[r²SCAN] H-phase Ti2CS: a = 3.205 angstrom, c lattice constant = 11.24 angstrom [expt.: a = 3.21, c = 11.2 Å (hexagonal)]
[GGA-PBE] PtAg (P-6m2), (11-20) surface plane, thickness t = 8.4 Å: nearest-neighbor distance averaged over all atoms = 2.709 angstrom, separation of the film's two opposite outermost atomic planes = 7.282 angstrom, minimum interatomic distance = 2.603 angstrom
[rSCAN] CaZn3O4 (Amm2), (010) surface, 11.8 Å film (remark: doubtful: the cells may differ in a second way, such as a distortion that only some of them made, so their differences needn't come from the stated change): calculated lowest direct band-gap energy E_dir = 1.815 eV
[optB88-vdW] Hf2SSe2Te (P3m1) (remark: doubtful): electronic density of states near the Fermi level (within about 0.4 eV) = 0.154 states/eV per atom
[r²SCAN] γ-TiAl (P4/mmm), (110) surface, 6.0 Å film (remark: doubtful: it includes the strain energy of another functional's geometry): surface energy per unit area = 1.8 J/m^2
[GGA-PBE] ReP3 (Pnma), (001) surface plane, thickness t = 10.3 Å: E_vac − EF = 4.8 eV
[PBEsol+D3(BJ)] ordered AlAs0.6Sb0.4 (Cm) (remark: doubtful): electron band mass = 0.34 mₑ
[PBE+D3] ordered In0.5Al0.5N (P3m1), (11-20) surface plane, thickness t = 6.7 Å (remark: doubtful: it includes the strain energy of another functional's geometry): surface energy per unit area = 1.6 J/m^2
[MACE-MPA-0+D3(BJ) (machine-learned potential)] beta-plumbous oxide (Pbcm), 2D sheet, 2-layer: energy of cleavage = 0.5 J/m^2
[r²SCAN] Sr (Im-3m), (001) surface, 16.3 Å film: surface energy per unit area = 0.4 J/m^2
[r²SCAN] PtNi3Si4 (Pm), neutral Ni vacancy (site 3 of 3), 32-atom cell: electronic density of states near the Fermi level (within about 0.4 eV) = 0.289 states/eV per atom
[GGA-PBEsol] TiTaC2 (R-3m), (11-20) surface plane, thickness t = 6.2 Å: nearest-neighbor distance averaged over all atoms = 2.077 angstrom, separation of the film's two opposite outermost atomic planes = 4.612 angstrom, minimum interatomic distance = 2.041 angstrom
[PBEsol+D3(BJ)] Al3NPAs (Imm2), Ge substituting for Al (site 1 of 3), 1 in 15 (remark: doubtful: it includes the strain energy of another functional's geometry): ΔE_sub = 1.2 eV
[GGA-PBE] rhodium aluminide (R-3m): direction-averaged ωp = 4.855 eV, Drude ħω_p (ab-plane component) = 4.853 eV, intraband plasma frequency ωp (E ∥ c) = 4.859 eV, ⟨ρλ⟩ (orientational average) = 17.00 10⁻¹⁶ Ω m², ab-plane ρ × λ = 17.03 10⁻¹⁶ Ω m², ρ0λ along c = 16.93 10⁻¹⁶ Ω m²
[GGA-PBE] Al4P3As (Amm2), C substituting for As, under -1.2% of biaxial strain in the (001) plane, 1 in 4 (remark: doubtful: it includes the strain energy of another functional's geometry): ΔE_sub = 1.7 eV
[r²SCAN] Ta3WMo2 (Amm2), Ag substituting for Mo (14-fold site), 12.5% Ag: a = 3.219 angstrom, lattice constant b = 4.620 angstrom, c lattice constant = 13.55 angstrom, ⟨dNN⟩ (dopant site, 14-fold coordination) = 2.979 angstrom, ΔV/V (per-atom volumes) = 0.391 %
[PBE+D3(BJ)] BiSb3O4Br4 (I4mm): electron band mass = 0.38 mₑ
[HSE06@PBE] Sn2GeSeTe2 (P3m1) (remark: doubtful: the step to a band edge, which was taken from another method's bands, may not hold here): calculated lowest direct band-gap energy E_dir = 0.196 eV
[PBE0@PBE] 1T-hafnium(IV) selenide (P-3m1), 2D sheet, 1 ML: ionisation energy = 6.3 eV
[HSE06@PBE] BiAsN2F2 (C2/c), 2D sheet, 2-layer: CBM depth below vacuum = 3.4 eV
[LDA] ordered Sc0.6In0.4N (C2/m), (100) surface plane, thickness t = 4.6 Å: E_vac − EF = 5.3 eV
[r²SCAN] B2 BeCo: electronic density of states near the Fermi level (within about 0.4 eV) = 0.813 states/eV per atom, spin polarisation in the vicinity of the Fermi level = -58.78 %, largest local spin magnetic moment μ_spin = 0.504 μB
[GGA-PBEsol] gadolinium monosulfide (Fm-3m), neutral V_S center, 32-atom supercell (remark: not the ground state): avg. 1NN radial relaxation around the defect (+ outward, − inward) = 0.035 angstrom, maximum host-atom displacement Δr_max = 0.035 angstrom
[PBE+D3(BJ)] WMo2VS8 (Imm2), neutral S_Mo center, 24-atom supercell: electronic density of states near the Fermi level (within about 0.4 eV) = 0.429 states/eV per atom